Computed values

1. Ta3Ru4Al (R-3m), (11-20) surface, 10.9 Å film: GGA-PBEsol surface energy 2.44 J/m²
2. rhombohedral SrCaNI (R3m, no. 160): GGA-PBEsol calculated widest gap near the Fermi level 2.088 eV, calculated gap between filled and empty levels 2.088 eV
3. orthorhombic MgScTiS4 (Imma, no. 74), neutral Mg vacancy, cell size N_atoms = 28: PBEsol+DMFT largest lasting moment of a d shell in the paramagnet 0.430 μB
4. orthorhombic PdNi2B (Cmcm, no. 63): MACE-MPA-0 (machine-learned potential) volume 10.6 Å³ per atom